[DFT (PBE)] Ni3Fe(100) slab in I4/mmm, d_slab = 5.3 Å: density of states within about 0.2 eV of the Fermi energy = 1.260 states/eV per atom, spin polarisation near the Fermi level = -72.04 %, maximum local spin moment = 3.056 μB